Calculated properties

With HSE, we obtain for an O vacancy near the SiO2/4H-SiC interface on the polar basal-plane faces (1.7 Å into the amorphous SiO2 from interface 2, the C face, (000-1), of 4H-SiC against SiO2, at a site bonded to 2 Si) (remark: one site in one model; this method missed its lab check) a +2/0 trap level above the valence band edge of 4H-SiC of 0.81 eV, an EC − ε(+2/0) of 4H-SiC of 2.32 eV, a thermodynamic transition level ε(+2/0) relative to the valence band maximum of amorphous SiO2 of 3.09 eV, an energy from the +2/0 transition level up to the amorphous SiO2 CBM of 4.38 eV, a 0/-1 trap level above the valence band edge of 4H-SiC of 2.48 eV and an EC − ε(0/-1) of 4H-SiC of 0.66 eV.